AlCaN3Sr2 (space group P4/mmm) by DFT-HSE06 => theoretical band gap 0.00 eV